crystal; space group; functional; result
BaCaLaBiO6; P-1; r2SCAN; "electron effective mass at 10° from [110] 0.61 m_0; electron effective mass at 14° from [1−10] 0.63 m_0; electron effective mass me* at 9° from the (001) normal 0.75 m_0"
Ba2CaPd3Sb4; P-4m2; r2SCAN+rVV10; "Vzz at the Ba nucleus 5.41 ×10²¹ V/m²; quadrupole asymmetry parameter for barium 0.02; magnitude of e²qQ/h at the Ba site 30.9 MHz; maximum barium nuclear quadrupole resonance (NQR) frequency 15.4 MHz; Vzz at the Ca nucleus -0.09 ×10²¹ V/m²; quadrupole asymmetry parameter for calcium 0.00"